Computed values

## Sc2GeSe (R-3m, #166)
GGA-PBEsol results
cell volume per atom: 20 Å^3/atom